DFT results

Task: estimate the r2SCAN+U result for Co1 O10 P2 V2 (space group P2_1/c, monoclinic).
Answer: elastic stiffness C44 71.6 GPa, elastic stiffness C55 50.3 GPa, elastic stiffness C66 62.4 GPa, elastic stiffness C15 16.0 GPa, elastic stiffness C25 -1.7 GPa and elastic stiffness C35 0.7 GPa

Q: What does r2SCAN+U give for Mn1 Nb1 O8 P2 (space group P2_1/m, monoclinic)?
A: The Mn atomic magnetic moment μ(Mn) is 4.12 μ_B and the Nb atomic magnetic moment μ(Nb) is -0.49 μ_B.

Task: estimate the r2SCAN+rVV10 result for Ga2 Hg1 I8 Rb1 (space group P-3, trigonal).
Answer: electron eff. mass (ab plane) 0.77 m_e and electron effective mass along c 0.29 m_e

Q: What does r2SCAN+U shifted to the HSE06 gap give for Ca4 Fe1 O5 (space group C2/m, monoclinic)?
A: The refractive index at 589 nm in a direction 66° from the a axis is 1.95, the real part of the refractive index for E ∥ b at 589 nm is 1.96 and the 589 nm refractive index for polarization 22° off the c-axis is 1.96.